Q: What does r2SCAN give for ZrNbAl6 (space group P4/mmm)?
A: The resistivity times mean free path along worst axis is 39.4 ×10⁻¹⁶ Ω m².

Task: estimate the r2SCAN result for CeIn₂Pd₃ (space group Pnma, No. 62).
Answer: resistivity times mean free path along worst axis 43.3 ×10⁻¹⁶ Ω m²

Task: estimate the r2SCAN result for AgAlCuZn (space group P4mm, No. 99).
Answer: resistivity times mean free path along worst axis 12.3 ×10⁻¹⁶ Ω m²

Task: estimate the r2SCAN+rVV10 result for AuIn₄S₃ (space group Pmmn, No. 59).
Answer: resistivity times mean free path along worst axis 277 ×10⁻¹⁶ Ω m²

Task: estimate the r2SCAN+rVV10 result for InSn₂Te₃ (space group Immm, No. 71).
Answer: resistivity times mean free path along worst axis 30.7 ×10⁻¹⁶ Ω m²

Task: estimate the r2SCAN result for C₂CrV (space group R-3m, No. 166).
Answer: resistivity times mean free path along worst axis 24.2 ×10⁻¹⁶ Ω m²

Task: estimate the r2SCAN result for HfP₄Sc₂Zr (space group P2/m, No. 10).
Answer: resistivity times mean free path along worst axis 14.9 ×10⁻¹⁶ Ω m²

Q: What does r2SCAN give for AlMn₃Ti₄ (space group P4/mmm, No. 123)?
A: The resistivity times mean free path along worst axis is 43.3 ×10⁻¹⁶ Ω m² and the spin polarisation of current is -9 %.

Q: What does r2SCAN give for AgAl₃Ca₃Si₂ (space group P-62m, No. 189)?
A: The resistivity times mean free path along worst axis is 49.5 ×10⁻¹⁶ Ω m².

Q: What does r2SCAN give for Cu₄MgScSn₂ (space group P4/mmm, No. 123)?
A: The resistivity times mean free path along worst axis is 18.2 ×10⁻¹⁶ Ω m².

Task: estimate the r2SCAN result for MnMo₂Ta₃ (space group Cmmm, No. 65).
Answer: resistivity times mean free path along worst axis 9.90 ×10⁻¹⁶ Ω m²

Q: What does r2SCAN give for LaPdSr₂ (space group Cmcm, No. 63)?
A: The resistivity times mean free path along worst axis is 40.3 ×10⁻¹⁶ Ω m² and the spin polarisation of current is -10 %.

Q: What does r2SCAN give for Ga₃Pd₂Sr₄ (space group C2/m, No. 12)?
A: The resistivity times mean free path along worst axis is 41.1 ×10⁻¹⁶ Ω m².

Q: What does r2SCAN give for Au₂InLaSn (space group P4/nmm, No. 129)?
A: The resistivity times mean free path along worst axis is 22.9 ×10⁻¹⁶ Ω m².

Task: estimate the r2SCAN result for C₅Zr₆ (space group C2/m, No. 12).
Answer: resistivity times mean free path along worst axis 30.6 ×10⁻¹⁶ Ω m²

Q: What does r2SCAN give for Mg₉SrZn₃ (space group C2/m, No. 12)?
A: The resistivity times mean free path along worst axis is 19.8 ×10⁻¹⁶ Ω m².